First-principles data

Sc₈C₂N₃ [C2/m, no. 12], (110) surface plane, thickness t = 11.0 Å / HSE06 / work function: 3.3 eV
LiLa2TaO6 [R-3], (11-20) surface, 11.3 Å film / HSE06 (remark: doubtful: it includes the strain energy of another functional's geometry) / surface energy: 0.8 J/m²